r2SCAN gives SiOxNy glass (O:N = 84:16) (remark: a learned potential made the glass) an ε(0) of 4.38.
r2SCAN predicts that S0.3Te0.3Ge0.2Se0.2 glass (remark: a learned potential made the glass) has an ε(0) of 13.3.
r2SCAN predicts that Si0.43Y0.26Zr0.24B0.07O1.835 glass (remark: a learned potential made the glass) has an ε(0) of 11.6.
r2SCAN gives Ge40Se27Te33 glass (remark: a learned potential made the glass) an ε(0) of 17.6.
r2SCAN predicts that Hf0.89La0.11O1.945 glass (remark: a learned potential made the glass) has an ε(0) of 19.8.
r2SCAN predicts that amorphous C38N36Si26 at 2.742 g/cm³ (remark: a learned potential made the glass) has an ε(0) of 10.7.
r2SCAN predicts that non-crystalline SiO<sub>2</sub>–B<sub>2</sub>O<sub>3</sub>–GeO<sub>2</sub> (66.7 mol% SiO<sub>2</sub>, 21.2 mol% B<sub>2</sub>O<sub>3</sub>, 12.1 mol% GeO<sub>2</sub>) (remark: a learned potential made the glass) has an ε(0) of 3.86.
r2SCAN gives Sb10Se69Te21 glass (remark: a learned potential made the glass) an ε(0) of 20.0.